Simulation summary

## ordered MgSe₀.₅S₀.₅ in P4̄m2
DFT-r2SCAN results
enthalpy of formation: -1.55 eV atom⁻¹